DFT results

1. Sc6Zn5Sn [Cmmm], (010) surface, 14.2 Å film: r2SCAN meta-GGA average nearest-neighbor distance 2.869 Å, slab thickness d between the centres of the outermost atoms 12.11 Å, shortest nearest-neighbor distance 2.835 Å
2. CsNaTiO3 [Cmcm], hydrogen-on-oxygen substitution (6-fold site), 1/18 substitution: DFT (PBEsol) substitution energy E_sub 5.33 eV
3. Ti2GeSi3 [Pmm2], (110) surface, 4.5 Å film: DFT (PBEsol) electron work function 3.98 eV
4. La2Ni [C2/m]: PET-OMat-S (machine-learned potential) bulk elastic modulus 29 GPa
5. ordered Ta0.875Nb0.125 [I4/mmm], (100) face, 4.6 Å thick layer: r2SCAN+SOC mean density of states in a window of roughly ±0.2 eV centred on EF 1.431 states/eV per atom
6. Ir2AuZn3 [P4/mmm], In substituting for Zn (next to 4 Au, 4 Ir and 6 Zn), 1 in 12: PET-OMat-S (machine-learned potential) substitution energy E_sub 0.46 eV
7. SrSiO3 [Pm-3m], neutral fluorine interstitial, 40 atoms per supercell: r2SCAN+rVV10 total spin magnetic moment of the cell 1 Bohr magnetons, maximum site-projected spin moment 0.451 Bohr magnetons
8. MoOCl4 [I4], N substituting for O, 1 in 4: DFT-LDA (remark: doubtful: it includes the strain energy of another functional's geometry) substitution energy E_sub 3.88 eV
9. Ag2SnSTe2 [Cmc21], (100) face, 6.6 Å thick layer: rev-vdW-DF2 (remark: doubtful: it includes the strain energy of another functional's geometry) γ_surf 0.22 J/m^2
10. Y5Ru2Ga [Fmmm], cadmium-on-gallium substitution, 1/4 substitution: r2SCAN+SOC mean density of states in a window of roughly ±0.4 eV centred on EF 0.704 states/eV per atom
11. LaTiSb2 [P4/nmm]: DFT (PBEsol) lowest zone-center optical phonon frequency (negative if imaginary) 67.60 cm-1
12. VCoAs [Pnma], (001) face, 6.8 Å thick layer: PET-OMat-S (machine-learned potential) γ_surf 1.89 J/m^2